Computed values

zinc metatitanate (Pna21), +1.5% (001) biaxial strain | PET-OMat-S+D3(BJ) (machine-learned potential) | energy relative to the unstrained cell 3.950 meV/atom | mean in-plane stress, positive in tension 3.905 GPa
Bi4Mn2MgCa (Pmm2) | DFT (PBEsol) (remark: doubtful) | density of states within about 0.2 eV of the Fermi level 0.469 states/eV per atom